r2SCAN+rVV10 gives Ge substituting for In (next to 1 As and 3 P) in In2Ga4PAs5 (P3m1) (1 in 8) (remark: doubtful) a substitutional energy of 1.31 eV.
MACE-MPA-0 (machine-learned potential) predicts that a Se substitutional on S (3-fold site) in ZrCu2Tl2S4 (#2) (1 of 12 replaced) has a substitutional energy of 0.20 eV.
GGA-PBEsol gives an In substitutional on Sn in chalcopyrite-type zinc tin antimonide (1 of 8 replaced) a substitutional energy of -0.01 eV.
HSE06 predicts that an Al substitutional on B (next to 3 N) in B5N4As (#44) (1 of 25 replaced) (remark: doubtful: the cell isn't fully relaxed) has a substitutional energy of 1.31 eV.
HSE06 gives a H substitutional on O (site 1 of 5) in ScBaNaSi2O7 (#11) (1 of 14 replaced) a substitutional energy of 7.00 eV.
r²SCAN gives P substituting for S (site 2 of 3) in Cr5S8 (C2/m) (1 in 16) (remark: not the ground state) a substitutional energy of 1.87 eV.
optB88-vdW predicts that a Cd substitutional on As (6-fold site) in As2SSe2 (#12) (1 of 12 replaced) (remark: doubtful: it includes the strain energy of another functional's geometry) has a substitutional energy of -0.41 eV.
PET-MAD-S 1.6 (machine-learned potential) gives a Ge substitutional on C (next to 4 Ta and 2 W) in TiW3Ta2C6 (#99) (1 of 24 replaced) a substitutional energy of 4.46 eV.
r²SCAN predicts that a Li substitutional on Mg in Zn3MgSi2O8 (#44) (1 of 4 replaced) has a substitutional energy of 2.80 eV.
HSE06 predicts that a P substitutional on Ge in Sr4GeTeI2 (#10) (1 of 4 replaced) has a substitutional energy of -1.30 eV.
LDA predicts that a Te substitutional on Ge (6-fold site) in CaGe2O5 (#55) (1 of 8 replaced) (remark: doubtful: it includes the strain energy of another functional's geometry) has a substitutional energy of 4.00 eV.
r²SCAN gives a Ge substitutional on Al in AlCu2Hf (#194) (1 of 8 replaced) a substitutional energy of 0.29 eV.
SevenNet-l3i5 (machine-learned potential) gives an In substitutional on Sn in SnNi2As (#59) (1 of 8 replaced) a substitutional energy of 0.13 eV.
MACE-MPA-0 (machine-learned potential) gives Te substituting for Se in CuSeO4 (C2/c) (1 in 6) a substitutional energy of -0.46 eV.
PET-OMat-S (machine-learned potential) predicts that Ru substituting for V in A15 V3Si (Pm-3n) (1 in 24) has a substitutional energy of -0.68 eV.
rev-vdW-DF2 gives a Zn substitutional on Ag in Ag3Ca3As2Sb (#157) (1 of 18 replaced) (remark: doubtful) a substitutional energy of 0.67 eV.